First-principles data

Task: estimate the PBEsol result for SnSi4O9 (space group C2).
Answer: direction-averaged hole mass mh (harmonic mean) 2.833 m_0